## ilmenite-type ZnSiO3 (R-3), Ga substituting for Zn, 1 in 8
r²SCAN results
net spin moment of the cell: 1 μB

## ilmenite-type NiTiO₃, titanium-site potassium, 1 in 8
GGA-PBEsol results
remark: not the ground state
net spin moment of the cell: 13 μB
largest spin moment on one atom: 1.493 μB

## Na3CrCl6 (P-31c, no. 163), Se at the Cl position (SeCl), site fraction 1/24
r²SCAN results
remark: doubtful
net spin moment of the cell: 11 μB
largest spin moment on one atom: 2.834 μB

## alpha-CuI2O6, S at the O position (SO) (site 3 of 6), site fraction 1/24
r²SCAN results
net spin moment of the cell: 4 μB
largest spin moment on one atom: 0.706 μB